First-principles data

Compound  Symmetry  System  Method  Remark  Result
iron fluoride FeF2  C2/m  (110)-oriented surface, 3.7 Å film  WC  not the ground state  maximum site-projected spin moment 3.853 μ_B
gallium aluminum phosphide Ga2Al3P5  C2  (100)-oriented surface, 4.3 Å film  r2SCAN  -  valence band maximum below the vacuum level 5.84 eV
copper selenide Cu8Se  I4/mmm  (100)-oriented surface, 3.9 Å film  LDA  doubtful  average DOS within approximately ±0.2 eV of the Fermi level 0.257 states/eV per atom
BrI3Mg2  Pm  2D form, 2 layers  HSE06+D3  -  cleaving energy 0.13 J m⁻²
Cd4S4TeZn  R3m  (11-20)-oriented surface, 8.3 Å film  HISS+SOC  -  theoretical energy gap 2.48 eV
BV2  P-3m1  -  WC  -  average DOS within approximately ±0.4 eV of the Fermi level 0.767 states/eV per atom
La-Rh-Zn compound La2Rh2Zn  -  (001) slab, about 12 Å thick (on the ordered crystal's own axes)  LDA  -  average DOS within approximately ±0.2 eV of the Fermi level 0.643 states/eV per atom
francium gold chloride FrAuCl3  I4/mmm  -  r2SCAN+rVV10  -  theoretical largest energy gap near the Fermi level 1.655 eV; theoretical energy separation between the highest filled and lowest empty states 0.766 eV